First-principles data

Task: estimate the DFT (r2SCAN) result for intermetallic Co3PdNi2(11-20) surface (P-6m2) (6.3-Å-thick slab).
Answer: average nearest-neighbor distance 2.407 angstrom, distance between the top and bottom atomic planes of the slab 5.714 angstrom and shortest interatomic distance 2.341 angstrom

Task: estimate the DFT (r2SCAN) result for intermetallic MoPd12(001) surface (Im-3) (7.3-Å-thick slab).
Answer: average nearest-neighbor distance 2.606 angstrom, distance between the top and bottom atomic planes of the slab 6.182 angstrom and shortest interatomic distance 2.528 angstrom

Task: estimate the DFT (r2SCAN) result for intermetallic Ir2Rh(100) surface (I4/mmm) (5.4-Å-thick slab).
Answer: average nearest-neighbor distance 2.555 angstrom, distance between the top and bottom atomic planes of the slab 3.737 angstrom and shortest interatomic distance 2.542 angstrom

Task: estimate the DFT (PBEsol) result for intermetallic Co2Al3(101) surface (I4/mmm) (8.6-Å-thick slab).
Answer: average nearest-neighbor distance 2.406 angstrom, distance between the top and bottom atomic planes of the slab 7.703 angstrom and shortest interatomic distance 2.302 angstrom

Q: What does DFT (r2SCAN) give for intermetallic Ti4TaAl5(110) surface (P2/m) (10.3-Å-thick slab)?
A: The average nearest-neighbor distance is 2.732 angstrom, the distance between the top and bottom atomic planes of the slab is 9.621 angstrom and the shortest interatomic distance is 2.618 angstrom.

Q: What does DFT (r2SCAN) give for the (0001) surface of Pt2In3 (P-3m1) (16.6 Å film)?
A: The average nearest-neighbor distance is 2.756 angstrom, the distance between the top and bottom atomic planes of the slab is 15.03 angstrom and the shortest interatomic distance is 2.682 angstrom.

Q: What does DFT (PBEsol) give for Th2NSbO(100) surface (I-4m2) (10.0-Å-thick slab)?
A: The average nearest-neighbor distance is 2.463 angstrom, the distance between the top and bottom atomic planes of the slab is 8.005 angstrom and the shortest interatomic distance is 2.181 angstrom.

Q: What does hybrid DFT (HSE06) give for Ga2Al3P4As(010) surface (Imm2) (7.8-Å-thick slab)?
A: The average nearest-neighbor distance is 2.343 angstrom, the distance between the top and bottom atomic planes of the slab is 6.383 angstrom and the shortest interatomic distance is 2.319 angstrom.

Q: What does DFT (r2SCAN) give for intermetallic Mg2YAg(110) surface (F-43m) (7.4-Å-thick slab)?
A: The average nearest-neighbor distance is 2.930 angstrom, the distance between the top and bottom atomic planes of the slab is 6.055 angstrom and the shortest interatomic distance is 2.875 angstrom.

Task: estimate the hybrid DFT (HSE06) result for Na2ZrTeO6(11-20) surface (R-3) (5.5-Å-thick slab).
Answer: average nearest-neighbor distance 1.951 angstrom and distance between the top and bottom atomic planes of the slab 4.852 angstrom

Q: What does DFT (r2SCAN) give for the (11-20) surface of VSnO2 (R-3m) (9.1 Å film)?
A: The average nearest-neighbor distance is 1.999 angstrom, the distance between the top and bottom atomic planes of the slab is 8.149 angstrom and the shortest interatomic distance is 1.789 angstrom.

Q: What does DFT (r2SCAN) give for intermetallic La2Zn3Al6(10-10) surface (P-62m) (20.1-Å-thick slab)?
A: The average nearest-neighbor distance is 2.672 angstrom, the distance between the top and bottom atomic planes of the slab is 18.67 angstrom and the shortest interatomic distance is 2.520 angstrom.

Q: What does hybrid DFT (HSE06) give for the (311) surface of calcium fluoride CaF2 (Fm-3m) (6.5-Å-thick slab)?
A: The average nearest-neighbor distance is 2.168 angstrom, the distance between the top and bottom atomic planes of the slab is 5.733 angstrom and the shortest interatomic distance is 2.098 angstrom.

Q: What does DFT (PBEsol) give for orthorhombic GdF3(010) surface (10.4-Å-thick slab)?
A: The average nearest-neighbor distance is 2.296 angstrom, the distance between the top and bottom atomic planes of the slab is 9.505 angstrom and the shortest interatomic distance is 2.252 angstrom.

Q: What does r²SCAN+rVV10 give for a two-dimensional (2D) nanosheet of Ge2ZrF8 (C2/m) (N = 2 layers)?
A: The average nearest-neighbor distance is 1.949 angstrom, the vertical distance between the top and bottom atoms is 7.730 angstrom and the avg. interlayer spacing is 4.950 angstrom.

Task: estimate the hybrid DFT (HSE06) result for the (100) surface of calcium oxide CaO2 (Pna2_1) (10.5-Å-thick slab).
Answer: average nearest-neighbor distance 1.751 angstrom, distance between the top and bottom atomic planes of the slab 8.771 angstrom and shortest interatomic distance 1.452 angstrom